interstitial H near the interface of amorphous HfO2 on monolayer WSe2, 0.4 Å into the monolayer WSe2 from interface 2, bonded to 1 O at charge +1, bonded to 2 Hf at charge -1 / HISS (remark: one site in one model; shallow levels aren't counted) / stable charge across the gap of monolayer WSe2: 1 e